Computed values

| Compound | Symmetry | Functional | Result | observed |
|---|---|---|---|---|
| TiS (titanium monosulphide) | P6₃/mmc | PBE | lattice constant a 3.258 Å; lattice constant c 6.464 Å; density 4.466 g/cm³; mean distance to the nearest neighbour 2.480 Å; shortest distance from Ti to its first shell of neighbours 2.480 Å; longest distance from Ti to its first shell of neighbours 2.480 Å | a = 3.299, c = 6.38 Å (NiAs type, 298 K), density 4.57 g/cm³ (x-ray) |
| Na3As-type trisodium antimonide | - | PBEsol | lattice constant a 5.319 Å; lattice constant c 9.460 Å; density 2.733 g/cm³; mean distance to the nearest neighbour 3.108 Å | a = 5.355, c = 9.496 Å (Na3As type), density 2.67 g/cm³ (hexagonal, calculated from crystal structure) |